First-principles data

crystal	case	theory	remark	initial-state ΔBE(O 1s) vs. the O mean in the defect-free film [eV]	change in the atom's initial-state O 1s binding energy on introducing the defect [eV]
InGaZnO4 (amorphous, quench rate = 3 K/ps)	O atom (bonded to 1 In, 1 Ga and 1 Zn; 2.92 Å from the defect) at an O vacancy holding one H (charge +1; as H on metal; the missing O was bonded to 1 In, 1 Ga and 1 Zn; nearest metals Zn at 1.8 Å, In at 2.0 Å, Ga at 2.5 Å, Ga at 3.3 Å and In at 3.7 Å)	DFT-r2SCAN	not checked against measurements; a learned potential made the glass; without the cell's charged background, about 0.2 eV higher per unit of positive charge; with the core hole its sign may differ	0.06	-0.13